Zn5Si2O8(O2) [P4_2/ncm] by r²SCAN → V/N 12 Å3/atom
W on top of In2AsP(001) by r²SCAN with HSE06 band edges (remark: this method failed a lab check: a barrier's change between two contacts on one III–V crystal; this method failed a lab check: a barrier's change between two nitrides or other such compounds on Si or Ge) → n-type Schottky barrier height -0.0469 eV, p-type Schottky barrier height 0.798 eV
trigonal HfS2(0001)/cubic HfO2(111) heterostructure, fit 2 by r²SCAN+rVV10 with HSE06 band edges → valence band offset E_v(HfS2) − E_v(HfO2) 1.10 eV, conduction band offset E_c(HfS2) − E_c(HfO2) -2.49 eV
PtTe2 contact to 1L-Sb2Te3 by r²SCAN+rVV10 with HSE06 band edges (remark: this method failed a lab check: a barrier's change between two contacts, against spectra) → n-type Schottky barrier height -0.0707 eV, p-type Schottky barrier height 0.805 eV
monoclinic CuNbO3(110) with a hexagonal CdS(10-10) overlayer by r²SCAN+rVV10 → work of separation per unit area 0.708 J m⁻², shortest nearest-neighbour distance across the interface 2.38 Å, interfacial dipole energy 0.0117 eV
P63/mmc MoS2(0001) on R-3m Ba3As2O8(0001) by r²SCAN+rVV10 with HSE06 band edges → valence band offset E_v(MoS2) − E_v(Ba3As2O8) 0.279 eV, conduction band offset E_c(MoS2) − E_c(Ba3As2O8) -4.54 eV
MgV3O4 [P-4m2] by r²SCAN → maximum local moment m_max 2.11 μ_B, volume magnetization μ_0M 0.00 T, ferromagnetic stabilization energy relative to the lowest competing magnetic order -353 meV per magnetic atom
MnNb3N3 [Pm-3m] by r²SCAN → shear modulus μ 148 GPa, Young's modulus E 373 GPa
orthorhombic NiGe(001) with a hexagonal Mg(0001) overlayer by r²SCAN+rVV10 → work of separation per unit area 2.16 J m⁻², shortest nearest-neighbour distance across the interface 2.62 Å, contact potential across the interface -0.680 eV
C15 HfMo2(111) with a hcp Os(0001) overlayer by r²SCAN+rVV10 → work of separation per unit area 5.69 J m⁻², shortest nearest-neighbour distance across the interface 2.73 Å, contact potential across the interface 0.754 eV
Fm-3m Ca(111) on Fm-3m CaO(100) by r²SCAN+rVV10 with HSE06 band edges (remark: this method failed a lab check: a barrier's change between two metals on one substrate) → n-type Schottky barrier height 0.975 eV, p-type Schottky barrier height 4.34 eV
ZnTe/MgS heterojunction, coherently strained to (001)-oriented ZnSe0.55Te0.45 by HSE06 with spin–orbit coupling → conduction band offset E_c(MgS) − E_c(ZnTe) -0.249 eV, valence band offset E_v(ZnTe) − E_v(MgS) 2.55 eV, calculated energy gap of ZnTe 2.02 eV, calculated energy gap of MgS 4.32 eV
hexagonal Nb3Te4(10-10) with a fcc Rh(110) overlayer by r²SCAN+rVV10 → shortest nearest-neighbour distance across the interface 2.59 Å
cubic BeS(111)A with an orthorhombic YGe3(001) overlayer, fit 3 by r²SCAN+rVV10 → shortest nearest-neighbour distance across the interface 2.31 Å
cubic YN(100) with a trigonal CaMg2N2(10-11) overlayer by r²SCAN+rVV10 → work of separation per unit area 1.64 J m⁻², shortest nearest-neighbour distance across the interface 2.10 Å, interfacial dipole energy -0.556 eV
cubic KCl(100)/rock-salt LiH(100) heterostructure by r²SCAN+rVV10 with HSE06 band edges → valence band offset E_v(KCl) − E_v(LiH) -2.46 eV, conduction band offset E_c(KCl) − E_c(LiH) 0.166 eV
cubic CsPbF3(100) with a cubic KBr(100) overlayer by r²SCAN+rVV10 → work of separation per unit area 0.407 J m⁻², shortest nearest-neighbour distance across the interface 2.69 Å, interfacial dipole energy 1.15 eV
cubic ZnSe(110)/α-CdP2(100) heterostructure by r²SCAN+rVV10 with HSE06 band edges → valence band offset E_v(ZnSe) − E_v(CdP2) -0.360 eV, conduction band offset E_c(ZnSe) − E_c(CdP2) -0.135 eV
P-6m2 WC(10-10) on Pm-3m FeCo(110) by r²SCAN+rVV10 → work of separation per unit area 4.97 J m⁻², shortest nearest-neighbour distance across the interface 1.88 Å, contact potential across the interface 0.387 eV
Fddd TiGe2(010) on Fm-3m PbS(111) by r²SCAN+rVV10 (remark: this method failed a lab check: work of separation) → work of separation per unit area 0.428 J m⁻²
Ta3O [C2/m] by r²SCAN → mass per unit volume 15.85 g/cm3, formation energy with respect to competing phases 126 meV atom⁻¹, atomization energy per atom 7.65 eV per atom, density of states at the Fermi energy 0.37 per eV per atom
P-3m1 MgCl2(0001) on P-3m1 PtS2(0001) by r²SCAN+rVV10 with HSE06 band edges → valence band offset E_v(MgCl2) − E_v(PtS2) -3.10 eV, conduction band offset E_c(MgCl2) − E_c(PtS2) 2.70 eV
cubic ZnS(110) with a hexagonal TiB2(0001) overlayer by r²SCAN+rVV10 → shortest nearest-neighbour distance across the interface 2.42 Å, interfacial dipole energy 0.761 eV
ScNbGaC [P-6m2] by r²SCAN → W_adh with Mg(0001) (DFT, r²SCAN) 2.12 J m⁻², r2SCAN wetting ratio with Mg(0001) 1.73
P63/mmc Ti(0001) on P42/nmc ZrO2(001) by r²SCAN+rVV10 (remark: this method failed a lab check: work of separation) → work of separation per unit area 3.34 J m⁻²
cubic Y3Al5O12(110) with a cubic CdS(110) overlayer by r²SCAN+rVV10 → shortest nearest-neighbour distance across the interface 2.10 Å
Im-3m Ta(100) on R3m GeTe(11-20), fit 2 by r²SCAN+rVV10 (remark: this method failed a lab check: work of separation) → work of separation per unit area 3.57 J m⁻²
Pt4InSn [Amm2] by r²SCAN → mass per unit volume 16.63 g/cm3, formation energy with respect to competing phases 104 meV atom⁻¹, atomization energy per atom 5.12 eV per atom, density of states at the Fermi energy 0.22 per eV per atom
GaSb/In0.1875Al0.8125As0.6875Sb0.3125 heterojunction, coherently strained to (001)-oriented GaSb by HSE06 with spin–orbit coupling → conduction band offset E_c(In0.1875Al0.8125As0.6875Sb0.3125) − E_c(GaSb) 0.161 eV, valence band offset E_v(GaSb) − E_v(In0.1875Al0.8125As0.6875Sb0.3125) 0.566 eV, calculated energy gap of GaSb 0.589 eV, calculated energy gap of In0.1875Al0.8125As0.6875Sb0.3125 1.32 eV
alpha-cristobalite SiO2 [P41212] by r²SCAN → mass per unit volume 2.31 g/cm3, formation energy with respect to competing phases 7 meV atom⁻¹, atomization energy per atom 6.46 eV per atom; vs experimental value: density = 2.26 g/cm³ (cristobalite, X-ray density, phase in fly ash sintered at 1200 C, X-ray diffraction), cohesive energy = 1855.3 kJ/mol (α-cristobalite, 298 K, enthalpy of atomisation from thermochemical data)
SnS/GaS vdW heterojunction by r²SCAN+rVV10 with HSE06 band edges → conduction band offset E_c(SnS) − E_c(GaS) 0.566 eV
Ge/Ge0.375Si0.625 heterojunction, coherently strained to (001)-oriented Si0.75Ge0.25 by HSE06 with spin–orbit coupling → conduction band offset E_c(Ge0.375Si0.625) − E_c(Ge) -0.267 eV, valence band offset E_v(Ge) − E_v(Ge0.375Si0.625) 0.659 eV, calculated energy gap of Ge 0.583 eV, calculated energy gap of Ge0.375Si0.625 0.976 eV